At the DFT-r2SCAN level, tetragonal SrMn<sub>2</sub>Si<sub>2</sub> (space group I4/mmm) shows an optical absorption per unit volume of a small spherical particle in water between 400 and 700 nm of 14 μm²/μm³ and an optical absorption per unit volume of a small spherical particle in water between 700 and 1350 nm of 3.4 μm²/μm³.